Simulation summary

| Compound | Space group | Functional | Calculated energy gap [eV] |
|---|---|---|---|
| Ba2RhO3F | P4/nmm | HSE06 hybrid DFT | 1.55 |